First-principles data

Task: estimate the r2SCAN on HSE06 geometries result for the Zr_Si–V_O complex in alpha-quartz SiO2 [P3221] (q = +1, S = 1/2, approximately C1 symmetry) (remark: this charge is never the stable one).
Answer: total oxygen spin population 0.27 electrons, total silicon spin population 0.45 electrons and total zirconium spin population 0.28 electrons

Task: estimate the PBEsol on HSE06 geometries result for the point defect V_O in monoclinic ZrO2 [P21/c] (S = 1/2 center of charge -1 and roughly C1 symmetry, on the O site coordinated by 4 Zr at 2.21 Å on average).
Answer: total oxygen spin population 0.28 electrons and total zirconium spin population 0.72 electrons